DFT results

| compound | case | functional | smallest Mn bond length, most stable domain-wall configuration [angstrom] | Mn Bader charge at the energetically favored wall site [e] | magnetic moment of Mn (at its best place at the wall) [μB] | min. Mn bond length (preferred domain) [angstrom] | QTAIM (Bader) net charge of Mn in its favored domain [e] | magnetic moment of Mn (in its preferred domain) [μB] |
|---|---|---|---|---|---|---|---|---|
| Mn-doped 180° (010) domain wall (Mn on the Hf site) in the polar orthorhombic Pca2_1 phase of Hf0.5Zr0.5O2 | cations ordered in alternating (001) layers, Pbca-type wall reversing the tetragonal pattern but keeping polar-layer registry, q = 0 defect on the (0, 0, 0) site of the paraelectric parent cell, one per 53 Å² of wall | r2SCAN+rVV10 | 1.85 | 2.00 | 2.81 | 1.85 | 2.00 | 2.81 |